{"formula": "orthorhombic Ti6HfV2In3", "sg": "Cmmm", "xc": "PET-OMat-S (machine-learned potential)", "bulk modulus B [GPa]": 100}
{"formula": "rhombohedral ScSb3S6", "sg": "R-3", "xc": "r2SCAN meta-GGA", "calculated E_gap [eV]": 1.89}